crystal	symmetry	system	method	remark	result	expt.
ordered Mg<sub>0.375</sub>Cd<sub>0.25</sub>Zn<sub>0.375</sub>Se	Pm	Hg dopant on a Zn site (Hg<sub>Zn</sub>) (site 2 of 3), on 1 of 6 sublattice sites	optB88-vdW	-	calculated max. energy gap near E<sub>F</sub> 1.026 eV; calculated energy separation between the highest filled and lowest empty states 1.026 eV	-
SiP2O7	P21/c	neutral O vacancy (site 3 of 4), 40-atom cell	HISS	-	calculated max. energy gap near E<sub>F</sub> 6.731 eV; calculated energy separation between the highest filled and lowest empty states 6.731 eV	-
K<sub>2</sub>Cu<sub>3</sub>Ge<sub>5</sub>O<sub>14</sub>	P-1	-	HSE06 hybrid DFT	-	calculated max. energy gap near E<sub>F</sub> 3.499 eV; calculated energy separation between the highest filled and lowest empty states 3.499 eV; maximum spin magnetic moment on a single atom 0.757 μB	-
stannite Cu<sub>2</sub>ZnSiTe<sub>4</sub>	-	-	r2SCAN0	-	calculated max. energy gap near E<sub>F</sub> 1.852 eV; calculated energy separation between the highest filled and lowest empty states 1.852 eV	band gap 1.47 eV (tetragonal)
LuAl<sub>3</sub>C<sub>3</sub>	P6<sub>3</sub>/mmc	neutral Al vacancy defect (Vac<sub>Al</sub>) (3-fold site), 56-atom host supercell	HSE12	doubtful: a hybrid seldom loses a moment, so this one has probably kept a false state from its start	calculated max. energy gap near E<sub>F</sub> 0.882 eV; calculated energy separation between the highest filled and lowest empty states 0.000 eV; net spin magnetic moment per cell 0.000 μB; maximum spin magnetic moment on a single atom 0.002 μB	-
CaAu<sub>2</sub>O<sub>4</sub>	I4<sub>1</sub>/a	Se dopant on an O site (Se<sub>O</sub>), on 1 of 16 sublattice sites	DFT-LDA	-	calculated max. energy gap near E<sub>F</sub> 1.397 eV; calculated energy separation between the highest filled and lowest empty states 1.397 eV	-
ordered Cd<sub>0.25</sub>Hg<sub>0.75</sub>S	I-42m	Cu dopant on a Cd site (Cu<sub>Cd</sub>), on 1 of 4 sublattice sites	HSE06 hybrid DFT	-	calculated max. energy gap near E<sub>F</sub> 0.626 eV; calculated energy separation between the highest filled and lowest empty states 0.000 eV	-
ordered Cd<sub>0.5</sub>Zn<sub>0.5</sub>S<sub>0.75</sub>Se<sub>0.25</sub>	Fmm2	neutral S self-interstitial (S<sub>i</sub>), 32-atom host supercell	r2SCAN+D3(BJ)-ATM	-	calculated max. energy gap near E<sub>F</sub> 1.569 eV; calculated energy separation between the highest filled and lowest empty states 1.569 eV	-
SiN<sub>2</sub>	Pa-3	As dopant on a N site (As<sub>N</sub>), on 1 of 16 sublattice sites	RS-DDH	-	calculated max. energy gap near E<sub>F</sub> 4.891 eV; calculated energy separation between the highest filled and lowest empty states 4.891 eV	-
LiCdPSe<sub>4</sub>	I-4	neutral Cd on the Li site (Cd<sub>Li</sub>), 35-atom host supercell	HSE06 hybrid DFT	-	calculated max. energy gap near E<sub>F</sub> 2.560 eV; calculated energy separation between the highest filled and lowest empty states 0.000 eV	-
Mg2ZnS2Se	Cmc21	Cu substituting for Zn, 1 in 8	HSE06 hybrid DFT	-	calculated max. energy gap near E<sub>F</sub> 2.278 eV; calculated energy separation between the highest filled and lowest empty states 1.389 eV; net spin magnetic moment per cell 1 μB; maximum spin magnetic moment on a single atom 0.517 μB	-
In<sub>3</sub>Ga<sub>3</sub>PAs<sub>5</sub>	Cm	Ge dopant on a Ga site (Ge<sub>Ga</sub>) (site 2 of 3), Ge doping level: 16.7%	HSE06 hybrid DFT	-	calculated max. energy gap near E<sub>F</sub> 0.282 eV; calculated energy separation between the highest filled and lowest empty states 0.000 eV	-